| formula | symmetry | system | functional | remark | result |
|---|---|---|---|---|---|
| the reaction Rh(Me-amd)(CO)2* + O* → Rh(CO)2* + CH3NC(CH3)(O)NCH3* on Rh(111) precovered with 10.2 O per nm² | - | 1.57 nm² cell, Me-amd: N,N'-dimethylacetamidinate | harmonic transition-state theory on RPBE//rev-vdW-DF2 | the barrier may be too high, as the path starts above the reactants' lowest state; DFT didn't follow the whole path; may be too fast, as any rise to the separated fragments isn't counted | log10 of the forward rate constant in s⁻¹ (200 °C, per site at unit coverages) -34.3; log10 of the forward rate constant in s⁻¹ (300 °C, per site at unit coverages) -26.0; log10 of the forward rate constant in s⁻¹ (400 °C, per site at unit coverages) -20.2 |
| Si dangling bond back-bonded to three O atoms near the interface of SiO₂ on Si₀.₅Ge₀.₅(001) strained to Si | - | 3.6 Å into the amorphous SiO2 from interface 2, total charge 0, reaction: Si-F + H2O → Si-OH + HF | RPBE + transition-state theory with a kT/h prefactor | one path at one site in one model; not checked against measurements | log10 of the zero-point-corrected forward rate per second (at 125 °C) -0.8; log10 of the zero-point-corrected forward rate per second (at 400 °C) 5.0 |
| monoclinic zirconia | - | pair made of Al replacing Zr and C replacing O, charge +3, on the O site with 3 Zr at 2.05 to 2.16 Å | r2SCAN | - | Bader charge of O (one atom 3.6 Å from the defect's centre, the higher in value of 2 sorts there) -1.30 e; Bader charge of Zr (one atom 3.6 Å from the defect's centre) 2.68 e; Bader charge of Zr (mean over 2 atoms 3.7 Å from the defect's centre) 2.66 e; Bader charge of Zr (one atom 3.8 Å from the defect's centre) 2.66 e; Bader charge of O (one atom 3.9 Å from the defect's centre) -1.34 e; Bader charge of O (one atom 5.6 Å from the defect's centre) -1.33 e |
| W replacing Al at the (211) twin in θ CuAl₂ | - | substituting for Al 1.5 Å from the boundary plane, one solute atom per 0.74 nm² | r2SCAN | not checked against measurements | segregation energy from a substitutional site in bulk CuAl2 (negative if bound) -0.33 eV |
| V_In–2H complex near the interface of a-HfO₂ on a-In₂O₃ | - | 0.8 Å into the amorphous In2O3 from interface 1 | TASK | one site in one model; shallow levels aren't counted; includes a wider rearrangement of the stack | stable charge with the Fermi level at the VBM of amorphous In2O3 4 e; stable charge with the Fermi level at the CBM of amorphous In2O3 -1 e |
| hexagonal TaSi₂ (tantalum disilicide) | P6₂22 | bound N–vacancy pair, with the vacancy on the Ta site,, N next to 4 Si | PBEsol on rescaled r2SCAN geometries | not checked against measurements | binding energy of interstitial N to the vacancy (positive if they attract, without zero-point energy) 1.00 eV; binding energy of interstitial N to the vacancy (positive if they attract, with zero-point energy from r2SCAN) 1.03 eV |
| amorphous indium-zinc oxide (2:1 In:Zn) | - | In atom (bonded to 5 O; 2.82 Å from the defect) at interstitial H (charge -1; as a hydroxyl; nearest metals Zn at 2.4 Å, Zn at 2.5 Å, In at 2.7 Å, In at 2.8 Å and In at 3.0 Å) | r2SCAN | such values missed their lab check, which had only other elements; a learned potential made the glass; metals trap two of the electrons, and in HSE06 such forms are almost never as stable as charge +1; includes a lasting rearrangement of the glass; the sign means little, as η is near 1 | quadrupole coupling C_Q of ¹¹⁵In 176 MHz; field-gradient asymmetry η 0.94 |
| amorphous indium-gallium oxide (1:5 In:Ga) | - | Ga atom (bonded to 4 O; to 5 O without the defect; 3.94 Å from the defect) at an O vacancy holding one H (charge +1; as H on metal; the missing O was bonded to 1 In and 2 Ga; nearest metals Ga at 1.7 Å, In at 2.2 Å, Ga at 2.8 Å, Ga at 3.0 Å and Ga at 3.3 Å) | r2SCAN | such values missed their lab check; a learned potential made the glass; includes a lasting rearrangement of the glass | quadrupole coupling C_Q of ⁷¹Ga 19.7 MHz; field-gradient asymmetry η 0.82 |
| α-Al2O3 | R-3c | Ca on Al's site next to N on O's site, charge +1, spin 1/2, about C1 symmetry, nucleus: Al with 6 O at 1.83 to 2.01 Å, 2.63 Å from the atom with the most spin | r2SCAN on HSE06 geometries | this charge is never the stable one | quadrupole coupling eQVzz/h of ²⁷Al 1.65 MHz; net spin on the atom (in its Voronoi cell) 0.005 electrons |
| cubic MgO (magnesium oxide) | Fm3̄m | pair made of N replacing O and N replacing O, charge +3, C2v symmetry, atom: one of the defect's two N, with 1 N and 6 Mg as neighbours | r2SCAN | - | single-atom (Einstein) wavenumber (stiffest axis, with all other atoms held) 1327 cm-1; single-atom (Einstein) wavenumber (middle axis, with all other atoms held) 409 cm-1; single-atom (Einstein) wavenumber (softest axis, with all other atoms held) 325 cm-1 |
| hexagonal gallium nitride | - | pair made of Sn replacing Ga and an interstitial F atom, charge 0, Cs symmetry | RPBE at r2SCAN's lattice | - | mean distance from F to 2 Ga neighbours (for the defect's F) 2.032 Å |
| cubic Cu (copper) | Fm3̄m | Zn solute atom at the (111) surface, unreconstructed, with the B step (close-packed, with a triangular microfacet), on the vicinal (332) surface with terraces 11.7 Å wide, one Zn per 7.6 Å of step, with Zn in place of a step-edge Cu atom | PBEsol | converged only to about 0.04 eV | change in the work function from the clean surface's 0.01 eV |
| gas-phase abstraction reaction of Cl atoms with SiCl(CH₃)₃ to give SiCl(CH₂)(CH₃)₂ and HCl | - | - | transition-state theory with Eckart tunneling on ωB97M-V//ωB97X-D3(BJ) | - | log10 of the reaction probability per collision (100 °C, high-pressure limit) -1.7; log10 of the reaction probability per collision (200 °C, high-pressure limit) -1.8; log10 of the reaction probability per collision (300 °C, high-pressure limit) -1.9; log10 of the reaction probability per collision (400 °C, high-pressure limit) -2.0 |
| Ni(CO)₃ adsorbed on a silicon-terminated NiSi₂(111) slab precovered with 15.6 nickel atoms per nm² | - | 1.15 nm² cell | optB88-vdW//rev-vdW-DF2 | the same calculation in rev-vdW-DF2 missed its lab check on clean surfaces; it binds differently on the clean surface | change in adsorption energy from the clean surface (positive if weaker) -1.83 eV |
| α-quartz silica | P3₂21 | interstitial K atom, charge 0, spin 1/2, about C1 symmetry | HSE06 | this charge is never the stable one | net spin on all the K atoms 0.00 electrons; net spin on all the O atoms 0.40 electrons; net spin on all the Si atoms 0.59 electrons |
| an extra Li atom in amorphous TiN | - | relaxed from the largest voids, mean over sites | r2SCAN | this method missed its lab check; a learned potential made the glass; other atoms move most in some hops; the glass settled further at some sites; some hops end in hardly any well; an estimate, as the glass settled further at some sites; single hops understate the barrier to diffusion | solution energy at the easiest hop's saddle (against bulk Li) 0.64 eV |